Compound & Space group & System & Functional & Result \\
\hline
Ba2MgAsSb & - & (100) film, about 10 Å thick (on the ordered crystal's own axes) & DFT-HSE06 & electron affinity (EA) 2.50 eV \\
CrCu$_2$Se$_4$ & P$\bar{4}$2m, tetragonal & ultrathin sheet, thickness of 2 layers & r2SCAN+rVV10 & average nearest-neighbour interatomic distance 2.291 Å; vertical height h between the lowest and highest atoms 8.212 Å; average interlayer spacing 5.427 Å \\